[r²SCAN] ordered AlAs0.4Sb0.6 (Cm), arsenic-site phosphorus (site 1 of 2), sublattice concentration 1/6: calculated largest eigenvalue gap in the neighborhood of the Fermi level = 1.368 eV, calculated energy gap between occupied and unoccupied states = 1.368 eV
[PET-OMat-S (machine-learned potential)] Au2SrZn2 (P4/nmm): wavenumber of the lowest-lying optical phonon at the Brillouin zone centre (negative if imaginary) = 10.29 cm⁻¹
[HSE06] juangodoyite C2CuNa2O6, sodium-site magnesium, sublattice concentration 1/8 (remark: doubtful: it includes the strain energy of another functional's geometry): substitution energy E_sub = -0.19 eV
[r²SCAN] AlCu2Ni (R3m), (11-20) slab, 6.5 Å thick film: surface energy = 1.67 J m⁻²